AM05 predicts that the aluminum niobium oxide AlNbO4 in I-4m2, no. 119 (initial symmetry I-4m2) has a calculated bandgap of 1.73 eV. HSE06 predicts that Pd4Al3Ga intermetallic in Im-3m, no. 229 has a DOS near EF (about ±0.4 eV) of 0.258 states/eV per atom, a highest Gamma-point phonon wavenumber of the calculated cell of 270.2 cm⁻¹ and an E_mix (ref. PdAl and PdGa, both Pm-3m) of 1.415 meV/atom. HISS predicts that MgScPtZn intermetallic in F-43m, no. 216 has a DOS near EF (about ±0.2 eV) of 0.422 states/eV per atom, a mean Fermi speed of 8.032 10⁵ m/s, a Hill shear modulus of 45.55 GPa, a Hill-averaged Young's modulus of 119.1 GPa, a single-crystal elastic constant C11 of 134.8 GPa and a single-crystal elastic constant C12 of 87.53 GPa. MACE-MPA-0+D3(BJ) (machine-learned potential) gives CdSc2O4 in Fd-3m a Hill shear modulus of 50.91 GPa, a Hill-averaged Young's modulus of 136.6 GPa, a single-crystal elastic constant C11 of 182.1 GPa, a single-crystal elastic constant C12 of 125.0 GPa, a single-crystal elastic constant C44 of 74.92 GPa and a highest Gamma-point phonon wavenumber of the calculated cell of 622.4 cm⁻¹. PBEsol predicts that W4Ag intermetallic in I4/m, no. 87 has an average volume per atom of 15.9 Å³/atom. vdW-DF3-opt2 gives the magnesium gallium selenide MgGa2Se4 in R-3m, no. 166 (keeping the MgAl2Se4 lattice) a softest optical mode frequency at q = 0 (negative if unstable) of 34.35 cm⁻¹. HSE06 predicts that AgCuSb in F-43m (-4.5% biaxial strain in the (001) plane) (remark: without LO-TO splitting) has an ω_max(Γ) of 186 cm⁻¹. r²SCAN+SOC gives Mg1 Pb2 S1 Se2 in Imm2, no. 44 (remark: doubtful: it includes the strain energy of another functional's geometry) a ΔHf of -0.83 eV per atom. HSE06 predicts that Al3 As2 In1 Sb2 in R3m, no. 160 has an average volume per atom of 27.4 Å³/atom. rVV10 predicts that the gallium tin selenide GaSnSe in C2/m, no. 12 has a DOS near EF (about ±0.4 eV) of 0.286 states/eV per atom. MACE-MPA-0 (machine-learned potential) predicts that the barium copper palladium germanide Ba2CuPdGe6 in Amm2, no. 38 has a B0 of 60 GPa. r2SCAN gives AuCu5Sn2 intermetallic in I4/mmm, no. 139 an electron-phonon resistivity at 300 K of 9.2 uOhm cm. BEEF-vdW gives Ba1 F1 Se2 Y1 in P4/mmm, no. 123 a single-crystal elastic constant C13 of 14.86 GPa, a single-crystal elastic constant C33 of 135.2 GPa, a single-crystal elastic constant C44 of 18.61 GPa, a Poisson's ratio (Voigt–Reuss–Hill average) of 0.259, an isotropic aggregate VP of 4.404 km/s and a speed of sound (shear waves, polycrystal) of 2.512 km/s. r2SCAN gives Ni2AuCd in P4/mmm (+1% uniaxial strain along [100], other dimensions held) a DOS near EF (about ±0.2 eV) of 0.987 states/eV per atom, a mean Fermi speed of 2.890 10⁵ m/s, a strain energy of 0.914 meV/atom and a tension-positive uniaxial stress of 2.099 GPa. r2SCAN predicts that LiKSO4 in I-4 has an orientationally averaged electronic relative permittivity εr,∞ of 2.038, an orientationally averaged refractive index in the long-wavelength limit of 1.428 and a birefringence Δn (ne − no) of -0.004. Measurements on LiKSO4 (II, P63) find a size of the birefringence of 0.0006 (at 546.1 nm). Measurements on LiKSO4 (P63) find a refractive index of 1.4723 (at 589 nm, in the basal plane, 298 K). HLE17 predicts that As1 B3 P1 Sb1 in Cm, no. 8 has an electron band mass of 0.33 m_e. PBEsol gives AuInSn2 intermetallic in P4/mmm, no. 123 (remark: without LO-TO splitting) an ω_max(Γ) of 109 cm⁻¹. LDA predicts that As2 Ga1 N2 Sb3 in Cmm2, no. 35 (keeping the In3GaN2As2 lattice) has a calculated bandgap of 0.00 eV. PBEsol gives Ca3 Se2 Te1 in P-3m1, no. 164 a Debye temperature from elastic wave velocities of 301.0 K. HISS gives Ca2LaInN in P4/mmm (remark: without LO-TO splitting) an ω_max(Γ) of 244 cm⁻¹. r²SCAN-L predicts that the strontium lanthanum titanium oxide SrLaTi2O6 in I-42m, no. 121 has a DOS near EF (about ±0.2 eV) of 0.303 states/eV per atom. vdW-DF2 predicts that H2Pb2SOI2 in Cm has a softest optical mode frequency at q = 0 (negative if unstable) of 20.31 cm⁻¹. r2SCAN predicts that the silver aluminum boride Ag3AlB8 in P6/mmm, no. 191 (keeping the Mg3AlB8 lattice) has a DOS near EF (about ±0.4 eV) of 0.221 states/eV per atom. PET-OMAD-S (machine-learned potential) predicts that Br1 Ca1 Cl2 Sb1 Sr2 in P4/mmm, no. 123 (remark: doubtful: the cell and its end members may not have kept one structure) has an E_mix (ref. Sr2CaSbBr3 and Sr2CaSbCl3, both P4/mmm) of 0.926 meV/atom. PBEsol+D3(BJ) gives Rb2CdF2I2 in I4/mmm (-1% biaxial strain in the (001) plane) a strain energy of 1.561 meV/atom and an average in-plane stress (tensile positive) of -0.817 GPa. r2SCAN gives Pt2CuAl intermetallic in P4/mmm, no. 123 an average volume per atom of 13.8 Å³/atom. TASK gives half-Heusler ZrCoAs ((001) biaxial strain, ε = -1.2%) a calculated direct band gap of 2.357 eV. PET-MAD-S 1.6 (machine-learned potential) predicts that the vanadium tantalum phosphide VTaP2 in Imm2, no. 44 has an average volume per atom of 14.5 Å³/atom. PBEsol gives TiIr6Rh intermetallic in Fm-3m, no. 225 (remark: doubtful) a DOS near EF (about ±0.2 eV) of 0.716 states/eV per atom. EAM (force field) predicts that Fe3MoAl2 intermetallic in P3m1, no. 156 has a speed of sound (shear waves, polycrystal) of 2.805 km/s and a Debye temperature from elastic wave velocities of 392.9 K. PBEsol predicts that Ag1 As1 O4 Zn1 in I-4, no. 82 ((001) biaxial strain, ε = +0.75%) (remark: doubtful: two programs disagree under PBEsol) has a calculated bandgap of 0.83 eV. PET-OMat-S (machine-learned potential) gives zinc-blende HgSe in F-43m (-1% biaxial strain in the (110) plane) a softest optical mode frequency at q = 0 (negative if unstable) of 116.2 cm⁻¹.